First-principles data

Compound, Case, Theory, Remark, "O scavenging energy, site to electrode interstitial (negative if favorable) [eV]", Reaction energy for O scavenging from this site by an existing N vacancy in the electrode (negative = exothermic) [eV]
vacant O site in a stack of non-crystalline SiO2 between TaN(001) contacts with 4.0×10¹⁴ more O atoms per cm², "N = 8.0×10¹³ cm⁻², 2.0 Å from the electrode's outermost plane at interface 2, site with 1 Si and 1 Ta bonds", r²SCAN, "one site in one model; in the electrode's N vacancy, the O ends in a void beside the site; not checked against measurements", 4.32, 4.21